First-principles data

compound & case & functional & remark & migration barrier (in all three dimensions) [eV] \\
\hline
ZnSe (zinc selenide) & gold interstitial migration, zinc-blende, q = +1 & DFT-HSE06 & this method missed its lab check & 0.27 \\